Simulation summary

1. Yb(CH3ON)2(HCO2)3 (#5): DFT-HSE06 computed bandgap 4.5 eV
2. SbBO3 (#15): DFT-HSE06 computed bandgap 4.8 eV
3. SnBaO3 (#15): DFT-HSE06 computed bandgap 4.1 eV; vs measured: SnBaO3 (cubic perovskite, Pm-3m): band gap = 2.99 eV (single crystal, 297 K, indirect, optical transmission)
4. BiCa4SbO (#107): GW (G0W0@r2SCAN) computed bandgap 2.1 eV
5. Zr2Se (#12): DFT-r2SCAN computed bandgap 0.0 eV
6. NaPr2S2O8F3 (#15): DFT-HSE06 (remark: 4f levels left out) computed bandgap 8.2 eV
7. Rh3PtLi3O8 (#166): DFT-HSE06 computed bandgap 3.3 eV
8. CoSF (#10): DFT-r2SCAN computed bandgap 0.9 eV
9. TiFeMgO4 (#76): r2SCAN+U computed bandgap 2.3 eV
10. Zn2Au5Ag (#71): DFT-r2SCAN computed bandgap 0.0 eV
11. PdCaSeO6 (#149): DFT-HSE06 computed bandgap 3.5 eV
12. CeTlGeS4 (#2): DFT-HSE06 computed bandgap 2.8 eV